First-principles data

Formula & Space group & Method & Result \\
\hline
Ca$_2$Ag$_4$Al$_5$ & Immm, orthorhombic & r²SCAN & interband ε$_2$ at 3 eV 12; interband ε$_2$ at 5 eV 4.5 \\
strontium yttrium boride (SrYB₁₂) & Fm3̄m & r²SCAN & interband ε$_2$ at 0.5 eV 9.0; interband ε$_2$ at 0.75 eV 18; interband ε$_2$ at 1 eV 4.6; interband ε$_2$ at 1.25 eV 1.9; interband ε$_2$ at 1.5 eV 1.1; interband ε$_2$ at 2 eV 0.88 \\
La$_2$ZnGa & P4/mmm, tetragonal & r²SCAN & interband ε$_2$ at 3 eV 9.7; interband ε$_2$ at 5 eV 6.3 \\
KTaSe$_3$ & P6$_3$mc, hexagonal & r2SCAN+rVV10 & interband ε$_2$ at 3 eV 3.8; interband ε$_2$ at 5 eV 5.4 \\
Sr2Pd3PtBi4 & P-4m2 & r2SCAN+rVV10 & interband ε$_2$ at 0.5 eV 83; interband ε$_2$ at 0.75 eV 46; interband ε$_2$ at 1 eV 29; interband ε$_2$ at 1.25 eV 21; interband ε$_2$ at 1.5 eV 16; interband ε$_2$ at 2 eV 8.7 \\
Pt$_2$AuGa$_2$ & P4/mbm, tetragonal & r²SCAN & interband ε$_2$ at 3 eV 13; interband ε$_2$ at 5 eV 8.0 \\
SrMg$_2$In & P4/nmm, tetragonal & r²SCAN & interband ε$_2$ at 3 eV 5.1; interband ε$_2$ at 5 eV 2.4 \\
Ca$_2$Ag$_9$Zn$_3$ & C222, orthorhombic & r²SCAN & interband ε$_2$ at 3 eV 4.4; interband ε$_2$ at 5 eV 4.3 \\
YZr2Ga6 & P6/mmm & r²SCAN & interband ε$_2$ at 3 eV 17; interband ε$_2$ at 5 eV 13 \\
HfZr$_2$NiRh$_2$Al$_3$ & Amm2, orthorhombic & r²SCAN & interband ε$_2$ at 0.5 eV 46; interband ε$_2$ at 0.75 eV 21; interband ε$_2$ at 1 eV 25; interband ε$_2$ at 1.25 eV 37; interband ε$_2$ at 1.5 eV 33; interband ε$_2$ at 2 eV 26 \\
In$_2$Ga$_7$ & P$\bar{3}$1m, trigonal & r²SCAN & interband ε$_2$ at 0.5 eV 98; interband ε$_2$ at 0.75 eV 34; interband ε$_2$ at 1 eV 16; interband ε$_2$ at 1.25 eV 22; interband ε$_2$ at 1.5 eV 29; interband ε$_2$ at 2 eV 37 \\
Nb$_3$SiC & Cmcm, orthorhombic & r²SCAN & interband ε$_2$ at 3 eV 14; interband ε$_2$ at 5 eV 10 \\
TiMo$_5$Ga$_2$ & P$\bar{4}$m2, tetragonal & r²SCAN & interband ε$_2$ at 3 eV 25; interband ε$_2$ at 5 eV 11 \\
YIrAl2 & Cmcm & r²SCAN & interband ε$_2$ at 0.5 eV 47; interband ε$_2$ at 0.75 eV 28; interband ε$_2$ at 1 eV 26; interband ε$_2$ at 1.25 eV 24; interband ε$_2$ at 1.5 eV 19; interband ε$_2$ at 2 eV 18 \\
YPd6Zn5 & Cmmm & r²SCAN & interband ε$_2$ at 0.5 eV 61; interband ε$_2$ at 0.75 eV 44; interband ε$_2$ at 1 eV 31; interband ε$_2$ at 1.25 eV 29; interband ε$_2$ at 1.5 eV 23; interband ε$_2$ at 2 eV 14 \\
Ca$_4$PtAg$_3$ & Pm, monoclinic & r²SCAN & interband ε$_2$ at 3 eV 5.3; interband ε$_2$ at 5 eV 3.3 \\
TiSnS$_4$ & C2/m, monoclinic & r2SCAN+rVV10 & interband ε$_2$ at 3 eV 4.8; interband ε$_2$ at 5 eV 5.9 \\
Mg$_4$CuAu$_3$ & R$\bar{3}$m, rhombohedral & r²SCAN & interband ε$_2$ at 0.5 eV 52; interband ε$_2$ at 0.75 eV 26; interband ε$_2$ at 1 eV 20; interband ε$_2$ at 1.25 eV 28; interband ε$_2$ at 1.5 eV 30; interband ε$_2$ at 2 eV 12 \\
Y$_2$CoGa$_4$Ge$_2$ & I4/mmm, tetragonal & r²SCAN & interband ε$_2$ at 3 eV 21; interband ε$_2$ at 5 eV 10 \\
Cu$_2$InSn$_2$ & C2/c, monoclinic & r²SCAN & interband ε$_2$ at 0.5 eV 124; interband ε$_2$ at 0.75 eV 101; interband ε$_2$ at 1 eV 72; interband ε$_2$ at 1.25 eV 62; interband ε$_2$ at 1.5 eV 52; interband ε$_2$ at 2 eV 26 \\
C40 tantalum digermanide & - & r²SCAN & interband ε$_2$ at 3 eV 27; interband ε$_2$ at 5 eV 17 \\
Y$_2$Mg$_3$Pd$_4$ & P$\bar{3}$m1, trigonal & r²SCAN & interband ε$_2$ at 0.5 eV 83; interband ε$_2$ at 0.75 eV 44; interband ε$_2$ at 1 eV 19; interband ε$_2$ at 1.25 eV 12; interband ε$_2$ at 1.5 eV 7.0; interband ε$_2$ at 2 eV 7.1 \\
La$_6$BiAs$_5$ & C2/m, monoclinic & r2SCAN+rVV10 & interband ε$_2$ at 0.5 eV 9.9; interband ε$_2$ at 0.75 eV 10; interband ε$_2$ at 1 eV 9.9; interband ε$_2$ at 1.25 eV 9.3; interband ε$_2$ at 1.5 eV 9.3; interband ε$_2$ at 2 eV 8.3 \\
Ti$_3$N$_2$S & P6$_3$/mmc, hexagonal & r²SCAN & interband ε$_2$ at 3 eV 4.5; interband ε$_2$ at 5 eV 6.6 \\